First-principles data

formula  symmetry  case  method  remark  result
a-InGaO (In:Ga = 2:1)  -  In atom (with a share of the trapped electrons; neighbours O at 2.15, 2.21, 2.34 and 2.45 Å; nearest metal Ga at 3.07 Å; 3.48 Å from the defect) at an O vacancy holding one H (charge -1; as H on metal; the missing O was bonded to 2 In and 1 Ga; nearest metals Ga at 1.8 Å, In at 2.0 Å, In at 2.4 Å, In at 3.4 Å and In at 3.5 Å)  HSE06 ΔSCF on r²SCAN geometries  not checked against measurements; a learned potential made the glass; it may ionize in a larger cell; metals trap two of the electrons, and in HSE06 such forms are almost never as stable as charge +1; includes a lasting rearrangement of the glass; without the cell's charged background, about 0.2 eV higher per unit of positive charge  In 3d XPS binding energy shift vs. the mean over In atoms in the defect-free film -0.74 eV
amorphous InGaZnO4 with an amorphous SiO2 overlayer (model #2)  -  In atom (bonded to 5 O at 1.99 to 2.39 Å; 4.2 Å from the defect's centre; 1.2 Å into the amorphous InGaZnO4 from the interface) at N on O's site with added H (charge +6; 0.2 Å into the amorphous InGaZnO4 from the interface) in a stack  r²SCAN ΔSCF on HSE06 geometries  atoms' shifts narrowly missed their lab check; one small model of the interface; includes a wider rearrangement of the stack; an unsure alignment; a final state kept from drawing electrons into an empty level  In 3d core-level shift (CLS) referenced to the same atom in the defect-free cell 1.35 eV
bilayer of a-HfO2 on top of a-InGa3Zn2O8  -  In atom (bonded to 4 O at 2.02 to 2.10 Å; 3.0 Å from the defect's centre; 5.4 Å into the amorphous InGa3Zn2O8 from the interface) at an O vacancy with added 2 H (charge +2; 5.9 Å into the amorphous InGa3Zn2O8 from the interface) in a stack  PBEsol ΔSCF on HSE06 geometries  atoms' shifts narrowly missed their lab check; one small model of the interface; includes a wider rearrangement of the stack; atoms move off their sites; the passivant doesn't stay bonded at the defect  In 3d core-level shift (CLS) referenced to the same atom in the defect-free cell 0.26 eV; In 3d core-level shift in the initial-state approximation, with respect to the same atom in the absence of the defect 0.31 eV; final-state (screening) contribution to the In 3d binding energy shift relative to the same atom in the defect-free structure -0.05 eV
a-In2O3  -  random atom, defect-free  LAK ΔSCF on r²SCAN geometries  not checked against measurements; a learned potential made the glass  average In 3d chemical shift from the mean indium binding energy in the defect-free film (14 sites) 0.01 eV; In 3d core-level binding energy shift relative to the In average in the defect-free film (minimum over 14 sites) -0.32 eV; ΔBE(In 3d) relative to the In mean in the defect-free film (max of 14 sites) 0.32 eV; In 3d binding energy shift scatter (1σ, 14 sites) 0.18 eV; average O 1s chemical shift from the mean oxygen binding energy in the defect-free film (56 sites) 0.02 eV; O 1s core-level binding energy shift relative to the O average in the defect-free film (minimum over 56 sites) -0.60 eV
a-In–Ga–Zn–O with cation ratio In:Ga:Zn = 5:1:3  -  In atom (neighbours O at 2.08, 2.11, 2.14, 2.17 and 2.21 Å; nearest metal Zn at 3.00 Å; 2.44 Å from the defect) at an O vacancy (charge +2; the missing O was bonded to 3 In and 1 Zn; nearest metals Zn at 2.2 Å, In at 2.4 Å, In at 2.5 Å, In at 2.6 Å and In at 3.0 Å)  LAK ΔSCF on r²SCAN geometries  not checked against measurements; a learned potential made the glass; without the cell's charged background, about 0.2 eV higher per unit of positive charge  In 3d XPS binding energy shift vs. the mean over In atoms in the defect-free film 0.55 eV
a-In–Ga–Zn–O with cation ratio In:Ga:Zn = 3:1:1  -  In atom (neighbours O at 2.11, 2.14, 2.16, 2.21, 2.28 and 2.44 Å; nearest metal Ga at 3.15 Å; 3.12 Å from the defect) at interstitial H (charge +1; as a hydroxyl; nearest metals Zn at 2.2 Å, In at 2.4 Å, In at 2.6 Å, Ga at 2.6 Å and In at 2.9 Å)  LAK ΔSCF on r²SCAN geometries  not checked against measurements; a learned potential made the glass; without the cell's charged background, about 0.2 eV higher per unit of positive charge  In 3d XPS binding energy shift vs. the mean over In atoms in the defect-free film 0.30 eV
bilayer of a-Al2O3 on top of a-InGaZnO4  -  In atom (bonded to 5 O at 2.07 to 2.37 Å and 1 N at 2.29 Å; bonded to the added N; 0.5 Å into the amorphous Al2O3 from the interface) at an O vacancy with added N (charge +5; 1.8 Å into the amorphous Al2O3 from the interface) in a stack  PBEsol ΔSCF on HSE06 geometries  atoms' shifts narrowly missed their lab check; one small model of the interface; includes a wider rearrangement of the stack; an unsure alignment; atoms move off their sites; a final state kept from drawing electrons into an empty level; the band offset between the layers probably has the wrong sign  ΔBE(In 3d) vs. the interior mean of defect-free amorphous InGaZnO4 1.23 eV; In 3d core-level shift in the initial-state approximation, relative to the average for atoms inside the amorphous InGaZnO4 in the absence of the defect 1.12 eV; final-state shift ΔE_FS(In 3d) vs. the mean line inside a-InGaZnO4 without the defect 0.11 eV
a-In–Ga–Zn–O with cation ratio In:Ga:Zn = 4:1:1  -  In atom (neighbours O at 2.08, 2.10, 2.14, 2.17 and 2.21 Å; nearest metal Zn at 3.16 Å; 2.41 Å from the defect) at an O vacancy (charge +2; the missing O was bonded to 2 In and 1 Ga; nearest metals Ga at 2.2 Å, In at 2.3 Å, In at 2.4 Å, Zn at 3.0 Å and In at 3.0 Å)  LAK ΔSCF on r²SCAN geometries  not checked against measurements; a learned potential made the glass; includes a lasting rearrangement of the glass; without the cell's charged background, about 0.2 eV higher per unit of positive charge  In 3d XPS binding energy shift vs. the mean over In atoms in the defect-free film 0.29 eV
a-InZnO (In:Zn = 2:1)  -  In atom (with a share of the trapped electrons; neighbours O at 2.11, 2.16, 2.23 and 2.54 Å; nearest metal In at 2.87 Å; 1.7 Å from the defect) at an O vacancy (charge 0; the missing O was bonded to 3 In; nearest metals In at 1.7 Å, In at 2.1 Å, In at 3.4 Å, In at 3.6 Å and In at 3.8 Å)  LAK ΔSCF on r²SCAN geometries  not checked against measurements; a learned potential made the glass; it may ionize in a larger cell  In 3d XPS binding energy shift vs. the mean over In atoms in the defect-free film -0.54 eV
a-InGaZnO4  -  In atom (with a share of the trapped electrons; neighbours O at 2.16, 2.24, 2.25 and 2.54 Å; nearest metal In at 2.90 Å; 1.76 Å from the defect) at an O vacancy holding one H (charge -1; as H on metal; the missing O was bonded to 2 In and 1 Zn; nearest metals In at 1.8 Å, In at 1.9 Å, Zn at 2.2 Å, Ga at 2.8 Å and Ga at 3.0 Å)  r²SCAN ΔSCF  not checked against measurements; a learned potential made the glass; the structure isn't a minimum in HSE06; it may ionize in a larger cell; metals trap two of the electrons, and in HSE06 such forms are almost never as stable as charge +1; without the cell's charged background, about 0.2 eV higher per unit of positive charge  In 3d XPS binding energy shift vs. the mean over In atoms in the defect-free film -0.34 eV
zinc blende InP  F-43m, cubic  Mg(In)–P(In) complex, charge +1, atom: In with 4 P at 2.54 to 2.67 Å, 4.1 Å from the defect  PBEsol ΔSCF on r²SCAN geometries  such values missed their lab check, which had only other elements; one k-point can split like atoms by about 0.3 eV  In 3d BE shift vs. pristine crystal 0.36 eV
amorphous In-Ga-Zn oxide (In:Ga:Zn = 10:1:1)  -  In atom (with a share of the trapped electrons; neighbours O at 2.09, 2.13, 2.20 and 2.20 Å; nearest metal In at 2.88 Å; 2.76 Å from the defect) at interstitial H (charge -1; as a hydroxyl; nearest metals In at 2.7 Å, In at 2.8 Å, In at 2.8 Å, In at 3.0 Å and In at 3.0 Å)  LAK ΔSCF on r²SCAN geometries  not checked against measurements; a learned potential made the glass; metals trap two of the electrons, and in HSE06 such forms are almost never as stable as charge +1; includes a lasting rearrangement of the glass; without the cell's charged background, about 0.2 eV higher per unit of positive charge  In 3d XPS binding energy shift vs. the mean over In atoms in the defect-free film -0.08 eV
amorphous Al2O3 on amorphous In3GaZn2O8  -  In atom (bonded to 4 O at 2.06 to 2.35 Å and 1 C at 2.17 Å; bonded to the added C; 0.8 Å into the amorphous In3GaZn2O8 from the interface) at C on O's site with added H (charge +5; 0.7 Å into the amorphous In3GaZn2O8 from the interface) in a stack  HSE06 ΔSCF  atoms' shifts narrowly missed their lab check; one small model of the interface; includes a wider rearrangement of the stack; an unsure alignment; atoms move off their sites  ΔBE(In 3d) vs. the interior mean of defect-free amorphous In3GaZn2O8 0.80 eV
amorphous In-Zn oxide (In:Zn = 5:1)  -  In atom (neighbours O at 2.05, 2.07, 2.09, 2.24 and 2.47 Å; nearest metal In at 3.13 Å), defect-free, quenched sample 7  HSE06 ΔSCF on r²SCAN geometries  not checked against measurements; a learned potential made the glass  In 3d XPS binding energy shift vs. the mean over In atoms in the defect-free film 0.31 eV
a-In–Ga–Zn–O with cation ratio In:Ga:Zn = 2:1:2  -  In atom (neighbours O at 2.15, 2.18, 2.19, 2.20, 2.22 and 2.41 Å; nearest metal In at 3.09 Å), defect-free, quenched sample 7  LAK ΔSCF on r²SCAN geometries  not checked against measurements; a learned potential made the glass  In 3d XPS binding energy shift vs. the mean over In atoms in the defect-free film 0.35 eV
a-In–Ga–Zn–O with cation ratio In:Ga:Zn = 2:1:1  -  In atom (with a share of the trapped electrons; neighbours O at 2.06, 2.14 and 2.16 Å; nearest metal Ga at 2.66 Å; 1.77 Å from the defect) at an O vacancy with one H 2.3 Å away (charge -1; as H on metal; the missing O was bonded to 1 In, 1 Ga and 1 Zn; the metals nearest to the vacant site are Ga at 1.6 Å, In at 1.8 Å, Zn at 2.6 Å, Zn at 2.9 Å and Ga at 3.4 Å)  HSE06 ΔSCF on r²SCAN geometries  not checked against measurements; a learned potential made the glass; metals trap two of the electrons, and in HSE06 such forms are almost never as stable as charge +1; without the cell's charged background, about 0.2 eV higher per unit of positive charge  In 3d XPS binding energy shift vs. the mean over In atoms in the defect-free film -0.46 eV